InGaZnO4 quenched into the amorphous state at 3 K ps⁻¹, Zn atom (bonded to 4 O; 3.24 Å from the defect) at an O vacancy holding one H (charge -1; as H on metal; the missing O was bonded to 2 In and 1 Ga; nearest metals Ga at 1.5 Å, In at 1.8 Å, In at 2.3 Å, Zn at 3.1 Å and Zn at 3.2 Å); LAK on r2SCAN geometries (remark: such values missed their lab check; a learned potential made the glass; it may ionize in a larger cell; metals trap two of the electrons, and in HSE06 such forms are almost never as stable as charge +1); ⁶⁷Zn quadrupolar coupling constant C_Q: -19.5 MHz